Calculated properties

Formula & Case & Method & Remark & Result \\
\hline
silicon-doped tetragonal ZrO2 (P42/nmc) at 12.5% cation substitution, dopants stacked in consecutive adjacent cation planes normal to the polar structure's b axis & variable-cell relaxation to zero stress, Zr28Si4O64 supercell & HSE06 on r2SCAN+rVV10 geometries & not checked against measurements & computed band gap (counting any defect levels) 5.54 eV \\
Hf0.5Zr0.5O2 in the antipolar Pbca structure with a cation-site Ce doping level of 6.25% & on a (001) polar-phase template at -3% epitaxial strain, in its own energetically favored orientation, one Hf15Zr15Ce2O64 quasirandom configuration & HSE06 on r2SCAN+rVV10 geometries & not checked against measurements & computed band gap (counting any defect levels) 4.24 eV \\
layered hexagonal (held flat) AlN with B on 8.33% of the cation sites & clamped to the wurtzite phase's (0001) plane at +3% biaxial strain, one quasi-random Al44B4N48 cell & PBEsol & the same calculation in HSE06 missed its lab check & computed band gap (counting any defect levels) 3.15 eV \\
rock salt ZnO with Be on 4.17% of the cation sites & stress-free, one quasi-random Zn46Be2O48 cell & HSE06 on r2SCAN+rVV10 geometries & this method missed its lab check & computed band gap (counting any defect levels) 2.86 eV \\
monoclinic HfO2, space group P21/c, doped with aluminum (12.5% of cation sites) and containing 3.12% compensating oxygen vacancies & on a (111) polar-phase template at -2% epitaxial strain, in its own energetically favored orientation, one Hf28Al4O62 quasirandom configuration & HSE06 on r2SCAN+rVV10 geometries & not checked against measurements & computed band gap (counting any defect levels) 5.34 eV \\
Ti-alloyed polar Pca2₁ Hf0.5Zr0.5O2 with Ti on 12.5% of cation sites & (001) film, 0% biaxial strain, one Hf14Zr14Ti4O64 SQS & HSE06 on r2SCAN+rVV10 geometries & not checked against measurements & computed band gap (counting any defect levels) 4.61 eV \\
monoclinic Hf0.5Zr0.5O2, space group P21/c, doped with yttrium (6.25% of cation sites) and containing 1.56% compensating oxygen vacancies & on a (001) polar-phase template at -1% epitaxial strain, in its own energetically favored orientation, one Hf15Zr15Y2O63 quasirandom configuration & PBEsol & not checked against measurements & computed band gap (counting any defect levels) 3.73 eV \\
wurtzite Al0.75Sc0.25N carrying Ti on the cation sublattice at 8.33% site occupancy and C on the anion sublattice at 8.33% site occupancy & σ = 0, single SQS configuration, Al32Sc12Ti4C4N44 & HSE06 & this method missed its lab check & computed band gap (counting any defect levels) 3.48 eV \\
scandium-doped wurtzite AlN (25% of cation sites) & (0001) film, -2% biaxial strain, one Al36Sc12N48 SQS & HSE06 on r2SCAN+rVV10 geometries & this method missed its lab check & computed band gap (counting any defect levels) 4.99 eV \\
lutetium-doped wurtzite AlN (8.33% of cation sites) & (0001) film, +3% biaxial strain, one Al44Lu4N48 SQS & r2SCAN & the same calculation in HSE06 missed its lab check & computed band gap (counting any defect levels) 3.94 eV \\
tetragonal (P42/nmc) Hf0.5Zr0.5O2 co-doped with 12.5 at.% Y and 12.5 at.% Ta (cation basis) & σ = 0, single SQS configuration, Hf12Zr12Y4Ta4O64 & r2SCAN & not checked against measurements & computed band gap (counting any defect levels) 4.34 eV \\
gadolinium-doped wurtzite AlN (16.7% of cation sites) & (0001) film, equibiaxial strain +3%, one SQS realization (Al40Gd8N48), lowest unconstrained path found for polarization switching in 48 f.u. & HSE06 on r2SCAN+rVV10 geometries & 4f levels left out & computed band gap (at the transition state) 3.79 eV \\
anatase TiO2 with 1 Bi for Ti and 1 Ta for Ti in 8 formula units & lowest arrangement found, stress-free, space group P1 & HSE06 on r2SCAN+rVV10 geometries & not checked against measurements & computed band gap 2.81 eV \\
perovskite BaTiO3 with 1 Al for Ti and 1 Ta for Ti in 8 formula units & lowest arrangement found, stress-free, space group Cm & DD-PBE0 on r2SCAN+rVV10 geometries & not checked against measurements & computed band gap 3.52 eV \\
perovskite CaHfO3 & (001) film at +1% biaxial strain, space group P21/m & HSE06 on r2SCAN+rVV10 geometries & not checked against measurements & computed band gap 6.15 eV \\
anatase cell of 8 TiO2 units in which tantalum replaces 2 of the titanium atoms and nitrogen replaces 2 of the oxygen atoms & lowest in energy of the arrangements tried, cell shape and volume relaxed, space group P2221 & DD-PBE0 on r2SCAN+rVV10 geometries & not checked against measurements & computed band gap 2.28 eV \\
layered hexagonal Al0.75Sc0.25N doped with 4.17 cat% Y, held flat & σ = 0, single SQS configuration, Al34Sc12Y2N48 & LDA & the same calculation in HSE06 missed its lab check & computed band gap (counting any defect levels) 1.64 eV \\
Mg and Si co-doped wurtzite AlN (12.5% and 12.5% of cation sites, respectively) & zero stress, one Al36Mg6Si6N48 SQS supercell, coherent switching path through the planar layered-hexagonal structure & HSE06 on r2SCAN+rVV10 geometries & - & computed band gap (at the transition state) 4.28 eV \\
antiparallel bilayer of WSe2 in AbA CbC stacking & registry given bottom first, anions in caps & HSE06 on r2SCAN+rVV10 geometries & not checked against measurements & computed band gap 2.00 eV \\
bilayer of GaSe-type Ga2SSe (Se-Ga-Ga-S from the bottom) on H-MoTe2 in AbA BaaB stacking & sites labeled bottom to top, uppercase for anions and lowercase for cations, strained to the same lattice parameter & rev-vdW-DF2 with spin-orbit coupling & not checked against measurements & computed band gap 0.85 eV \\
wurtzite AlN with Sr on 25% of the cation sites and Hf on 25% of the cation sites & stress-free, one quasi-random Al24Sr12Hf12N48 cell & HSE06 & this method missed its lab check & computed band gap (counting any defect levels) 2.52 eV \\
rock salt AlN with Mg on 4.17% of the cation sites and Ta on 2.08% of the cation sites & stress-free, one quasi-random Al45Mg2TaN48 cell & HSE06 on r2SCAN+rVV10 geometries & this method missed its lab check & computed band gap (counting any defect levels) 3.36 eV \\
monoclinic (P21/c) HfO2 with Ce on 6.25% of the cation sites, with the dopants filling adjacent cation planes in turn, normal to the polar phase's c axis & stress-free, Hf30Ce2O64 cell & HSE06 & not checked against measurements & computed band gap (counting any defect levels) 4.11 eV \\
Ga-doped zinc-blende Al0.75Sc0.25N (50% of cations replaced) & σ = 0, single SQS configuration, Ga24Sc12Al12N48 & HSE06 on r2SCAN+rVV10 geometries & this method missed its lab check & computed band gap (counting any defect levels) 4.13 eV \\